Simulation summary

compound	system	functional	remark	electron affinity [eV]
MoSeTe	atomically thin sheet, bilayer, one layer rotated by 180°, Se directly above Mo	hybrid DFT (HSE06)	doubtful	3.3
GaS	atomically thin sheet, bilayer, parallel stacking, S over S	revPBE+D3(BJ)	-	3.5
MoSe2	atomically thin sheet	PBE+D3(BJ)	-	3.7
CaCl2	atomically thin sheet, bilayer, parallel stacking, Cl over Cl	r2SCAN+D3(BJ)	-	2.3
Ga2TeSe	atomically thin sheet, 2L, θ = 180°, Se-over-hollow registry	DFT (LDA)	doubtful	4.3
InGaSeTe	sheet	HSE06@PBE	doubtful	4.2
ZrS2	atomically thin sheet	HSEsol	-	5.1
InGaS2	sheet, two layers, turned 180°, S over a hollow	r2SCAN+D4	doubtful	4.7
MoSTe	atomically thin sheet	hybrid DFT (HSE06)	doubtful	3.2
Sc2SeTe2	atomically thin sheet	PBE+D3(BJ)	doubtful	4.7
SnS2	atomically thin sheet, two monolayers in the same orientation, sulfur above tin	rVV10	-	5.6
WSeTe	atomically thin sheet, two monolayers in the same orientation, selenium above tungsten	RPBE	doubtful	3.0
InS	atomically thin sheet, bilayer, one layer rotated by 180°, S directly above In	PBE+D3(BJ)	-	4.7
MoTe2	sheet, two layers, parallel, Te over Te	r2SCAN+rVV10	-	3.9
WS2	sheet, two layers, parallel, S over S	r2SCAN+rVV10	-	4.0
ScBiSe2Te	sheet	PBE+D3(BJ)	doubtful	4.7
BiSbSTe2	atomically thin sheet	hybrid DFT (HSE06)	doubtful	4.9
WSSe	atomically thin sheet, two monolayers in the same orientation, sulfur above selenium	DFT (LDA)	doubtful	3.6